Computed values

We ran r2SCAN on Mg on a lattice site in hexagonal Re [P63/mmc, hexagonal] and found that its net Bader charge of magnesium is 1.58 e, its local magnetic moment on Mg is 0 Bohr magnetons, its V_rel is 1.4 Å³ and its d_min(Mg-Re) is 2.77 angstrom.

When the Mg interstitial defect in hydrogenated a-C with 36 at.% H (q = 0 e, averaged over the simulation cells) is calculated with r2SCAN (remark: the glass is a bond-switching model), the q_Bader(Mg) at the starting point of migration is 1.64 e, the M_tot at the migration IS is 0.0 Bohr magnetons, the first-neighbor distance of Mg at the starting point of the migration path is 1.93 angstrom and the glass strain energy at the initial minimum of the migration path is 2.21 eV.

We ran r2SCAN on a Ga atom occupying a Mg lattice site neighboring a N atom occupying an O lattice site in MgO (charge 0, atom: Mg with 1 N at 2.09 Å and 5 O at 2.10 to 2.14 Å, 2.1 Å from the defect) and found that its ground-state Bader charge of Mg is 1.67 e and its Bader charge difference Δq of Mg (defective minus pristine crystal) is 0.00 e.

When a B atom occupying a C lattice site neighboring a Mg atom occupying a Si lattice site in 4H-SiC (4H polytype, charge -1, on the C site with 4 Si at 1.89 Å and the Si site with 4 C at 1.89 to 1.90 Å, atom: Mg with 3 C at 2.05 to 2.06 Å and 1 B at 2.31 Å, part of the defect) is calculated with r2SCAN, the ground-state Bader charge of Mg is 1.54 e.

We ran r²SCAN on r²SCAN+rVV10 geometries on a Mg atom (in C5H5Mg; bonded to 2 C, and to 3 N and Si of the surface) of reacted MgCp2 (split into C5H5Mg (on N and Si) and C5H5 (on Si)) on clean β-Si3N4(0001) surface (areal coverage of 0.67 per square nanometer) (remark: the surface is metastable, as it has a lower form; other products may be lower) and found that its Bader charge on Mg in the ground state is 1.64 e, its Bader atomic charge q(Mg) in the core-hole final state, hole charge counted is 2.10 e and its adsorbate Bader electron gain in the core-hole state (overstates charge transfer) is 0.35.